Within GGA-PBE, Fe (space group I4/mmm) is found to have a unit-cell edge length a of 2.418 Å and a c of 3.683 Å.
Within r²SCAN, Al substituting for Sc (site 2 of 4) in Y3Sc4N7 (space group R3m) (1 in 12) is found to have a unit-cell edge length a of 3.295 Å, a c of 56.43 Å, a ⟨d⟩ from the doped site to its 6 NNs of 2.226 Å and a relative change in volume per atom of -1.046 %.
Within GGA-PBEsol, a Pb-on-Ga substitution in GaB4N3P2 (space group R3m) (sublattice concentration 1/4) is found to have a unit-cell edge length a of 2.978 Å, a c of 37.41 Å, a ⟨d⟩ from the doped site to its 3 NNs of 2.141 Å and a relative change in volume per atom of 3.059 %.
AlN (ε_biaxial = -0.5%, strain plane (0001)) was studied in GGA-PBEsol, where its unit-cell edge length a equals 3.098 Å and its c equals 4.998 Å. In experiments on AlN (hexagonal, P63mc), a = 3.111, c = 4.974 Å (ceramic, after sintering at 4.95 GPa and 1700 C, X-ray diffraction).